{"compound": "Rh2La5Ge", "space_group": "Fmmm", "system": "neutral La antisite on the Rh site, 32-atom cell, chemical potentials of the pure elements", "method": "optB86b-vdW", "remark": "doubtful: it includes the strain energy of another functional's geometry", "defect formation enthalpy ΔH_f [eV]": 2.71}